crystal, space group, functional, r2SCAN resistivity of a square wire of width 8 nm at room temperature [μΩ cm]
BaMg₅Sn₂ intermetallic, No. 71, r2SCAN, 110.7